crystal, space group, theory, absorption cross section per unit volume of a small sphere in water from 400 to 700 nm [μm²/μm³], absorption cross section per unit volume of a small sphere in water from 700 to 1350 nm [μm²/μm³]
Ga6 Pr1, P4/nbm, r2SCAN meta-GGA, 8.7, 2.7
In2 La1 S4, Cmcm, r2SCAN meta-GGA, 4.9, 13
Sc8As4S3, C2/m, r2SCAN meta-GGA, 16, 14
Au6 Cu1 Zn8, R-3, r2SCAN meta-GGA, 21, 3.0
O1 Pd1 Sc3, Cmcm, r2SCAN meta-GGA, 27, 5.9
Cu3 Sn2 Sr1, C2/m, r2SCAN meta-GGA, 19, 6.9
B6 Hf1 Ta2, P6/mmm, r2SCAN meta-GGA, 22, 3.3
Ca1 Cu5 In1, I-4m2, r2SCAN meta-GGA, 26, 2.8
ordered Mg0.5Zn0.5TiPt2, R-3m, r2SCAN meta-GGA, 17, 7.0
Ca1 Mg1 Pt1, Pnma, r2SCAN meta-GGA, 25, 5.7
Cu1 Fe3 Pd4, I4/mmm, r2SCAN meta-GGA, 14, 4.7
Hg1 O1 Sc3, Pm-3m, r2SCAN meta-GGA, 20, 3.3
ordered Hf0.4Zr0.6, C2/c, r2SCAN meta-GGA, 11, 3.9
Cu1 Ga1 Sr1 Zn1, R3m, r2SCAN meta-GGA, 27, 6.8
ordered BaMg0.25Zn0.75, P4/mmm, r2SCAN meta-GGA, 34, 9.3
WFeRu2, P4/mmm, r2SCAN meta-GGA, 7.2, 2.8
MgTi2, I4/mmm, r2SCAN meta-GGA, 12, 3.8
As1 Ba1 Ge1 Ir2, I4mm, r2SCAN meta-GGA, 16, 5.0
In1 Mg3 Zn8, P3m1, r2SCAN meta-GGA, 5.4, 1.7
CaZrAl4, F-43m, r2SCAN meta-GGA, 9.8, 4.5
Cu1 Na2 Sb2, C2/m, r2SCAN+rVV10, 13, 9.5
Ir1 Si1 Sr2, Amm2, r2SCAN meta-GGA, 18, 5.4
Pt6 Sc1 Ti1, P4/mmm, r2SCAN meta-GGA, 7.1, 2.7
Ni6 Sc5 Ti1, Immm, r2SCAN meta-GGA, 18, 9.0